HSE06//r2SCAN+rVV10 gives the removal of one surface atom as GeBr4(g) on originally bare rutile-type GeO2(110) slab with 2.8 O nm⁻² removed and 2 Br added in place of each (surface unit cell of 1.07 nm²) (remark: not checked against measurements; an upper bound; sensitive to the slab's thickness) a minimum removal energy over the sites sampled, any ligands coming from the surface of 0.69 eV.
RPBE//r2SCAN+rVV10 predicts that the removal of one surface atom as GeBr(g) on Ge(111), with one H on each top Ge atom, after replacing 4.8 H per nm² by Br (1.25 nm² cell) (remark: not checked against measurements; an upper bound) has a minimum removal energy over the sites sampled, any ligands coming from the surface of 3.13 eV.
r2SCAN+rVV10 gives the removal of one surface atom as SnF4(g) on pristine rutile SnO2(110) after adsorption of 3.1 HF/nm² (surface unit cell of 1.29 nm²) (remark: not checked against measurements; an upper bound; sensitive to the slab's thickness) a minimum removal energy over the sites sampled, any ligands coming from the surface of 8.94 eV.
rev-vdW-DF2//r2SCAN+rVV10 gives the removal of one surface atom as CF4(g) on H-capped 4H-SiC(000-1) with 12.2 H per nm² swapped for F (one H on every top C before exchange) (surface unit cell of 0.98 nm²) (remark: not checked against measurements; a rebuilt layer, which a real surface needn't reach; an upper bound; on the hexagonally stacked one of this polytype's two terraces) a minimum removal energy over the sites sampled, any ligands coming from the surface of 12.94 eV.
RPBE//r2SCAN+rVV10 gives the removal of one surface atom as NH3(g) on GaN(0001) surface precovered with 3/4 ML OH and 1/4 ML H2O atop Ga, with 5.7 HCl per nm² then adsorbed (surface unit cell of 1.05 nm²) (remark: not checked against measurements; a rebuilt layer, which a real surface needn't reach; an upper bound; the polar slab has an unscreened field; the starting surface has a lower form) a minimum removal energy over the sites sampled, any ligands coming from the surface of 0.91 eV.
rev-vdW-DF2//r2SCAN+rVV10 predicts that the removal of one surface atom as H2O(g) on hexagonal La2O3(0001) with 7.5 HCl nm⁻² adsorbed on the initially clean surface (surface unit cell of 1.20 nm²) (remark: not checked against measurements; a rebuilt layer, which a real surface needn't reach; an upper bound) has a minimum removal energy over the sites sampled, any ligands coming from the surface of 1.68 eV.
RPBE//r2SCAN+rVV10 predicts that the removal of one surface atom as Ti(g) on rearranged form of bare C54-TiSi2(001), after adsorbing 0.6 I per nm² (1.57 nm² cell) (remark: not checked against measurements; an upper bound) has a minimum removal energy over the sites sampled, any ligands coming from the surface of 6.44 eV.
HSE06//r2SCAN+rVV10 gives the removal of one surface atom as H2O(g) on initially bare anatase TiO2(001), after adsorbing 3.1 HCl per nm² (1.28 nm² cell) (remark: not checked against measurements; a rebuilt layer, which a real surface needn't reach; an upper bound; the starting surface has a lower form) a minimum removal energy over the sites sampled, any ligands coming from the surface of 1.00 eV.